Calculated properties

| Compound | Symmetry | System | Functional | Remark | Maximum zone-center phonon frequency (no LO-TO splitting) [cm-1] |
|---|---|---|---|---|---|
| InGa6Sb7 | #119 | - | PET-MAD-S 1.6 (machine-learned potential) | without LO-TO splitting | 225 |
| Tl2HSBr | #11 | +2% strain along [100], no Poisson relaxation | DFT (PBEsol) | without LO-TO splitting | 2486 |
| BaSrCuAs2 | #36 | strained +3% in shear between [001] and [010] | PET-MAD-S 1.6 (machine-learned potential) | doubtful: it relaxed to a cell whose proportions differ from the given one's by over 8%; without LO-TO splitting | 218 |
| Ca2SnSe2S | Imm2 | +1.5% biaxial strain in the (001) plane | DFT (PBEsol) | without LO-TO splitting | 212 |
| Li2IrSb | #216 | - | hybrid DFT (HSE06) | without LO-TO splitting | 400 |
| Ga4As2BiP | #82 | biaxially strained by +1.6% in the (110) plane, cell otherwise fixed | DFT (r2SCAN) | without LO-TO splitting | 317 |
| Ag3BiTe4 | #121 | - | PET-OMAD-S (machine-learned potential) | without LO-TO splitting | 153 |
| Zr4SnGe | #74 | - | DFT (PBEsol) | without LO-TO splitting | 245 |